DFT results

According to a calculation of effective masses (r2SCAN on HSE06+D3's structure, without spin-orbit coupling), BrGeI (space group P3m1) has a splitting between the spin-up and spin-down valence band maxima of 0.00 eV. At the a calculation of effective masses (r2SCAN on HSE06's structure, without spin-orbit coupling) level, Sr3Sc4O9 (space group R3) shows a splitting between the spin-up and spin-down valence band maxima of 0.00 eV. At the a calculation of effective masses (r2SCAN on HSE06+D3's structure, without spin-orbit coupling) level, Dy2GeI2 (space group R-3m) shows a splitting between the spin-up and spin-down valence band maxima of 0.00 eV.